## clean (110) surface of GaSb, reaction PH2C(CH3)3(g) → PHC(CH3)3* + H* (dissociative adsorption; PHC(CH3)3 goes to the Ga atom and H to the Sb atom) at two bonded surface atoms (bare Ga and bare Sb), 1.58 nm² cell
r²SCAN+rVV10 results
Bader charge of the reacting Sb atom at the transition state: -0.22 e
Bader charge of the reacting Ga atom at the transition state: 0.45 e
Bader charge of the reacting P atom at the transition state: 0.67 e
Bader charge of the reacting H atom at the transition state: -0.11 e